Computed values

Q: What does LDA give for Se on the Si site (SeSi) (site 1 of 2) in alpha-trisilicon tetranitride (#159) (1 in 12) (remark: doubtful: it includes the strain energy of another functional's geometry)?
A: The substitution energy is 7.66 eV.

Q: What does PET-OMAD-S (machine-learned potential) give for Sn on the Bi site (SnBi) in Pt<sub>2</sub>BiTe<sub>3</sub> (#164) (1 in 6)?
A: The substitution energy is -0.20 eV.

Q: What does PBEsol give for Zn on the Cd site (ZnCd) in Ag<sub>2</sub>CdGeS<sub>4</sub> (#33) (1 in 4)?
A: The substitution energy is -0.29 eV.

Q: What does HSE06 give for Sc on the Ca site (ScCa) in orthorhombic perovskite calcium titanium oxide (1 in 8)?
A: The substitution energy is 0.11 eV.